Crystal	Space group	Method	Result
Sc$_3$PtCu$_2$	No. 164	r²SCAN	mass density 7.36 g cm⁻³; E$_{compound}$ − E$_{competing}$ phases 0 meV atom⁻¹; cohesive energy 4.91 eV per atom; total DOS at the Fermi energy 0.61 per eV per atom
MoSi15F64	P-43m	rev-vdW-DF2	mass density 2.24 g cm⁻³; E$_{compound}$ − E$_{competing}$ phases 14 meV atom⁻¹